Computed values

P<sub>4</sub>S<sub>10</sub> [R3] by HSE06+D3 -> HSE06 I<sub>IR</sub> of the most intense line 460 km/mol per formula unit, HSE06 total integrated infrared absorption intensity per unit volume 7.28 km/mol per Å³, HSE06 intensity of the strongest IR band as a share of the total IR intensity 32 %, highest Γ-point phonon frequency without LO–TO splitting (HSE06) 735 cm^-1